First-principles data

Li in an interstitial position (Li_i) in wurtzite CdSe [P63mc, hexagonal] (at the chemical-potential limit giving the lowest formation energy, Δμ(Li) = -1.41 eV (elemental reference)) was studied in r2SCAN+rVV10 with HSE06 band edges + a hydrogenic model with r2SCAN's band mass (remark: a lower state may be missing; not checked against measurements), where its formation energy with Fermi level at valence band top (charge 0) equals 0.64 eV.

the hydrolytic cleavage of Si(CH3)(OH)2-OSi(OH)3 (model cluster for low-k SiOCH) at its Si–O bond with the aid of NH3 in aqueous medium (3 extra explicit H2O, [etchant] = 1 M, associative pathway) was studied in PBE0-D3(BJ)/SMD//B3LYP-D4 (remark: this method missed its lab check; the change with temperature is unreliable), where its log10 of the Eyring rate per bond in s⁻¹ (80 °C, 1 mol/L of etchant) equals 0.6.

P_i diffusion in orthorhombic TiSi2 [Fddd, orthorhombic] (resting state: P_Si + kicked-out Si, ∥ [100] (fastest direction), cell setting a ≤ b ≤ c) was studied in r2SCAN + harmonic transition-state theory (remark: not checked against measurements; the lowest interstitial has a host atom off its site, which may take a high barrier to reach; in the undisturbed crystal it would dissolve less, bind to vacancies more strongly and perhaps move faster; one saddle of the network is mostly a move of host atoms, with an assumed prefactor; an unconverged hop may be higher; most of the impurity would be trapped at vacancies, so a measured diffusivity would be lower), where its log10 of the diffusivity in m²/s (100 °C) equals -13.8, its log10 of the diffusivity in m²/s (400 °C) equals -11.3, its log10 of the diffusivity in m²/s (800 °C) equals -10.3 and its activation energy of diffusion (Arrhenius slope at 400 °C) equals 0.38 eV.

A Zn atom (bonded to 3 O; to 4 O without the defect; 1.73 Å from the defect) at an O vacancy (charge 0; the missing O was bonded to 2 In and 2 Zn; nearest metals Zn at 1.6 Å, Zn at 1.7 Å, In at 2.0 Å, In at 2.3 Å and Ga at 3.3 Å) in amorphous In-Ga-Zn oxide (In:Ga:Zn = 5:1:3) was studied in r2SCAN (remark: not checked against measurements; a learned potential made the glass; the structure isn't a minimum in HSE06; with the core hole its sign may differ), where its initial-state Zn 1s binding-energy shift (relative to its element's mean in the defect-free film) equals 0.99 eV and its initial-state Zn 1s binding-energy shift (relative to the same atom without the defect) equals 0.78 eV.

A Si–Si defect pair (SiN–SiN) in beta-Si3N4 (charge +1, spin 1/2, on the N site with 3 Si at a mean 1.73 Å and the N site with 3 Si at a mean 1.73 Å, about C3 symmetry, nucleus: N with 3 Si at 1.72 to 1.74 Å, 3.15 Å from the atom with the most spin, mean of 6 alike) was studied in HSE06 (remark: this charge is never the stable one), where its net p spin on the atom (in its PAW sphere) equals 0.011 electrons.

Within HSE06 ΔSCF, an O atom (bonded to 1 H at 1.00 Å, 1 Ga at 1.81 Å and 1 In at 2.16 Å; bonded to the added H; 3.6 Å into the amorphous InGa3Zn2O8 from the interface) at N on O's site with added H (charge 0; 4.9 Å into the amorphous InGa3Zn2O8 from the interface) in a stack of amorphous HfO2 on an amorphous InGa3Zn2O8 substrate (remark: atoms' shifts narrowly missed their lab check; one small model of the interface; includes a wider rearrangement of the stack) is found to have a core-level O 1s binding-energy shift (relative to the same atom without the defect) of 0.97 eV.

Within r2SCAN on HSE06 geometries, an O–Ga defect pair (OC–GaSi) in 4H-SiC (4H polytype, charge 0, spin 1/2, on the hexagonal site of Si and the quasi-cubic site of C, about C1 symmetry, nucleus: C with 4 Si at 1.88 to 1.89 Å, 4.6 Å from the atom with the most spin) is found to have a net spin on the atom (in its Voronoi cell) of 0.015 electrons.

A vacancy–N defect pair (V_Al–N_i) in tetragonal Os2Al3 [I4/mmm, tetragonal] (V_Al on the 2a site) was studied in RPBE + defect scattering theory (remark: not checked against measurements; spin-orbit coupling would change it; only metastable, as the same atoms are lower as a pair), where its residual resistivity in the dilute limit (averaged over directions) equals 77.6 μΩ cm per at.%.

An O atom (bonded to 1 In, 1 Ga and 1 Zn; 3.61 Å from the defect) at an O vacancy (charge 0; the missing O was bonded to 2 Ga and 1 Zn; nearest metals Zn at 1.5 Å, Ga at 1.8 Å, Ga at 2.1 Å, Zn at 3.1 Å and Zn at 3.3 Å) in amorphous mixed oxide of indium, gallium and zinc in the atomic proportions 1:1:2 was studied in r2SCAN (remark: not checked against measurements; a learned potential made the glass; includes a lasting rearrangement of the glass; with the core hole its sign may differ), where its initial-state O 1s binding-energy shift (relative to its element's mean in the defect-free film) equals -0.45 eV and its initial-state O 1s binding-energy shift (relative to the same atom without the defect) equals -0.18 eV.

Within r2SCAN+rVV10, the reaction O-H* + O-Al(acac)2* → (O)2Al(acac)* + Hacac (later ligand exchange; following O-H* + Al(acac)3 → O-Al(acac)2* + Hacac; the grafted Al is bonded to one O of the surface) on OH-functionalized amorphous SiO2 (4.1 groups/nm²) (simulation cell of area 1.45 nm²) (remark: one patch of a glass that a learned potential made) is found to have a Hirshfeld charge of the reacting Al atom (at the transition state) of 0.52 e.

Si migration by the interstitial mechanism in MoC [P-6m2] was studied in RPBE on r2SCAN geometries (remark: not checked against measurements), where its migration barrier (within the (001) plane) equals 1.78 eV, its upper bound on the migration barrier (in all three dimensions) equals 4.76 eV and its solution energy at the highest saddle (against bulk Si) equals 6.31 eV.

Within ωB97X-D3(BJ), B(CH3)(NH2)2 + NH3 → B(NH2)3 + CH4 (gas-phase protonolysis) is found to have an activation entropy at 298 K and 1 bar (from separated reactants, singlet path) of -140.3 J/(mol K) and a zero-point contribution to the activation enthalpy (from separated reactants, singlet path) of -6.4 kJ/mol.

Within rev-vdW-DF2, atomic O on the Rh(100) surface (1.7 O atoms/nm², most stable site) (remark: this method missed its lab check on pure metals) is found to have an adsorption energy (O taken from gaseous H2O minus H2, negative if exothermic) of 0.19 eV.

An O atom (bonded to 1 Ga and 2 Zn at 1.83 to 2.00 Å) in amorphous mixed oxide of indium, gallium and zinc in the atomic proportions 2:1:2 (pristine structure from quench run 5) was studied in r2SCAN with semicore states (remark: such values missed their lab check; a learned potential made the glass), where its quadrupole coupling C_Q of ¹⁷O equals 2.19 MHz.

an O vacancy near the interface of amorphous La2O3 on amorphous SiO2 (5.8 Å into the amorphous SiO2 from interface 2, at a site bonded to 2 Si) was studied in TASK (remark: one site in one model; includes a wider rearrangement of the stack; not converged with the cell's size; an unsure charge correction; the same calculation in HSE06 missed its lab check), where its transition level above valence band of amorphous La2O3 (+2/0) equals 2.43 eV.

Within r2SCAN-D4//ωB97X-D3(BJ), the gas-phase ion-pair formation e⁻ + La(SiMe3)Cl2 → LaCl2⁻ + SiMe3⁺ + e⁻ (remark: not checked against measurements) is found to have a thermochemical threshold energy at 0 K of 7.24 eV.

An In atom (bonded to 4 O; to 6 O without the defect; 2.69 Å from the defect) at an O vacancy (charge +2; the missing O was bonded to 3 In and 1 Zn; nearest metals In at 2.1 Å, In at 2.4 Å, In at 2.7 Å, Zn at 2.8 Å and Zn at 3.4 Å) in amorphous In-Ga-Zn oxide (In:Ga:Zn = 2:1:3) was studied in LAK on r2SCAN geometries (remark: such values missed their lab check, which had only other elements; a learned potential made the glass; includes a lasting rearrangement of the glass), where its quadrupole coupling C_Q of ¹¹⁵In equals -229 MHz.

the reaction Ir(cod)(Cp)* + O* → Ir(cyclo[CCH2CH2CHCHCH2CH2CH])(Cp)* + OH* on Ir(111) precovered with 7.4 O per nm² (1.61 nm² cell, cod: 1,5-cyclooctadiene) was studied in rev-vdW-DF2 (remark: this method missed its lab check on clean surfaces' barriers; the barrier may be too high, as the path starts above the reactants' lowest state; the clean surface's cell may differ in width), where its energy of the transition state less that on the clean surface, both relative to the gas equals 1.18 eV.

Within r2SCAN+rVV10, a gain peak (mostly the antisymmetric C-H stretch of CH3 bonded to Mg and Si) in the infrared difference spectrum (after less before, reacting groups only, field normal to the surface, 20 cm-1 line width) of the step SiMe3(NMe2) → SiMe3* + NMe2* on bare MgO(100) (1.4 nm² cell) (remark: such values missed their lab check in r2SCAN+rVV10; the product may have lower forms) is found to have a harmonic wavenumber of 3065 cm-1.

gadolinium-doped HfO2 in the polar Pca2_1 phase, Gd on 6.25% of cation sites with compensating V_O on 1.56% of O sites ((111) film biaxially strained by +1%, one Hf30Gd2O63 SQS, P reversal in 32 f.u., lowest path found, path unconstrained) was studied in r2SCAN+rVV10 (remark: the saddle is unconfirmed; 4f levels left out), where its volume per cation site (at the transition state) equals 33.72 Å³ and its computed band gap (at the transition state) equals 4.43 eV.

Within HSE06-D3//r2SCAN+rVV10, HBr adsorbed on fluorinated α-Al2O3(0001), with 5.1 terminal F and 5.1 bridging F per nm² (coverage 0.73 per nm², intact) (remark: not checked against measurements) is found to have an adsorption energy (negative if bound) of -0.39 eV.

Pt_Ni substitutional defect in amorphous Ni55W45 (unweighted average over sites) was studied in RPBE on r2SCAN geometries (remark: the same calculation in r2SCAN missed its lab check; a learned potential made the glass; only 1 site gave a value; sites were chosen for an easy hop of the host's atom), where its activation energy of the vacancy hop relative to Ni's own (barrier difference less binding) equals 0.17 eV.

the first intermediate in the aqueous cleavage of the Si-N bond of Si(NH2)(OH)2-N(SiH3)2 (a cluster model of silicon nitride) by F⁻ with NH4⁺ (3 further explicit waters, etchant at 1 mol/L, its parts already together, associative path; at this point: adduct) was studied in B3LYP-D4/C-PCM, where its Si-N distance (bond to the leaving group) equals 1.752 Å, its Si-F distance (new bond) equals 1.719 Å and its angle between the new bond and the bond to the leaving group equals 93 degrees.

Within PBEsol, migration of the S_O–V_O pair in rhombohedral LaAlO3 [R-3c, rhombohedral] (path: the lowest for long-range travel, charge +2) (remark: rough, as the host's stress is far from linear; a rival form or path lies close; an unconfirmed saddle; not checked against measurements) is found to have a migration volume (positive if pressure raises the barrier) of 2.2 Å³, a slope of the migration barrier with tensile biaxial strain in the (001) plane of -75 meV/%, a slope of the migration barrier with tensile strain under uniaxial stress along [100] (minimum over orientations) of -78 meV/% and a slope of the migration barrier with tensile strain under uniaxial stress along [100] (maximum over orientations) of 49 meV/%.

Within LDA on r2SCAN+rVV10 geometries, a Pca2_1 ZrO2 (111) slab in vacuum (5 cation layers) (polar along c, each face carrying 1 HCl per 46 Å² surface cell) (remark: not checked against measurements; includes the effect of the field from its faces' net charge; it may have no barrier to the lower form; only metastable) is found to have an excess energy per surface area (mean of both faces, relative to the crystal and free HCl at 0 K) of 0.785 J/m² and an energy change from the bare film (per HCl taken up, negative if favorable) of -2.140 eV.

Within r2SCAN molecular dynamics, the recoil ejection of InF from the surface of a-InGaZnO4 with each replaced O exchanged for 2 F, 0.9 per nm², starting from the bare surface (kick along the outward normal to the group InF as a whole with ligands that it shared with its neighbours, which has 3 In-O and 1 F-Ga bonds to the surface and whose In lies 1.10 Å below the highest atom, 1.16 nm² cell at 0 K, one trajectory after a recoil of 13.1 eV) (remark: a learned potential made the glass) is found to have a kinetic energy of the InF along the normal (at 13.51 fs) of 11.59 eV, a kinetic energy of the InF along the normal (at 24.61 fs) of 9.69 eV, a kinetic energy of the InF along the normal (at 39.52 fs) of 7.19 eV, a kinetic energy of the InF along the normal (at 55.83 fs) of 5.09 eV, a kinetic energy of the InF along the normal (at 78.43 fs) of 3.45 eV and a kinetic energy of the InF along the normal (at 102.43 fs) of 2.26 eV.

Within r2SCAN+rVV10, one Ne atom on free-standing monolayer 1H-MoS2 with two neighbouring S vacancies in the upper face (at the transition state for passing through) (remark: bonds of the sheet break open; new bonds form within the sheet) is found to have a harmonic wavenumber of the guest with the sheet held still (highest mode) of 436 cm-1, a harmonic wavenumber of the guest with the sheet held still (2nd highest mode) of 241 cm-1 and an imaginary wavenumber along the path with the sheet held still of 141 cm-1.

Within RPBE//r2SCAN+rVV10, the reaction O-H* + (O)2Ti(NMe2)2* → (O)3Ti(NMe2)* + HNMe2 (later ligand exchange; following O-H* + Ti(NMe2)4 → O-Ti(NMe2)3* + HNMe2 and then O-H* + O-Ti(NMe2)3* → (O)2Ti(NMe2)2* + HNMe2; the grafted Ti is bonded to two O of the surface) on hydroxylated anatase TiO2(001), with 4.7 terminal OH per nm² (1.28 nm² cell) (remark: r2SCAN+rVV10 missed its lab check on barriers; a lower path may exist; the proton has already passed before the step; the starting fragment isn't quite the equation's) is found to have an activation barrier (largest rise from a minimum to a saddle) of 0.77 eV.

A Ga atom (bonded to 4 O at 1.83 to 1.91 Å) (the lower in coupling of 2 such) in amorphous mixed oxide of indium, gallium and zinc in the atomic proportions 1:3:6 (pristine structure from quench run 5) was studied in r2SCAN with semicore states (remark: such values missed their lab check; a learned potential made the glass), where its quadrupole coupling C_Q of ⁷¹Ga equals 11.9 MHz.

Within DD-PBE0 on HSE06 geometries, a vacancy–Mg defect pair (VP–MgGa) in zinc-blende GaP [F-43m, cubic] (charge +1, spin 1/2, about C3v symmetry, nucleus: Ga with 4 P at 2.36 to 2.39 Å, 3.66 Å from the atom with the most spin, mean of 6 alike) (remark: this charge is never the stable one; the isotropic part lacks core polarization) is found to have an isotropic ⁶⁹Ga hyperfine coupling a of 26.2 MHz and an axial ⁶⁹Ga hyperfine coupling b (A∥ = a + 2b) of 1.85 MHz.

CuAl2 [I4/mcm] (C16 structure, in tension along [100], other stresses relaxed) was studied in r2SCAN, where its strain energy (at 9.4% tensile strain) equals 55.4 meV/atom, its strain energy (at 10% tensile strain) equals 61.5 meV/atom, its strain energy (at 11.2% tensile strain) equals 74.0 meV/atom, its strain energy (at 11.9% tensile strain) equals 80.2 meV/atom and its strain energy (at 12.5% tensile strain) equals 86.2 meV/atom.

An O atom (bonded to 4 In; 3.85 Å from the defect) at interstitial H (charge +1; as a hydroxyl; nearest metals Zn at 2.5 Å, In at 2.6 Å, In at 2.7 Å, In at 2.9 Å and In at 3.1 Å) in amorphous In-Zn mixed oxide with a molar In-to-Zn ratio of 5:1 was studied in r2SCAN (remark: such values missed their lab check; a learned potential made the glass), where its quadrupole coupling C_Q of ¹⁷O equals -1.92 MHz and its field-gradient asymmetry η equals 0.38.